First-principles data

Task: estimate the HSE06@PBE result for S substituting for F in GaF3 in R-3c (4.17% S).
Answer: calculated HOMO-LUMO energy gap ΔE_HL 2.935 eV, M_tot per cell 1 μB and maximum site-projected spin moment 0.482 μB